Crystal & Symmetry & Theory & Result \\
\hline
monoclinic BaAg₂Se₂ & C2/c & r2SCAN+rVV10 shifted to the HSE06 gap & refractive index n at 35° from [100] (λ = 589 nm) 2.67; index of refraction for b-polarized light (589 nm) 2.80; refractive index at 589 nm at 42° to the c axis 2.99 \\
monoclinic CsAgAc₂F₈ & P2/m & DFT-r2SCAN & m_e* at 2° from the (100) plane normal 0.70 m0; electron effective mass along b 0.72 m0; effective mass m_n* for electrons 2° away from the c axis 0.81 m0 \\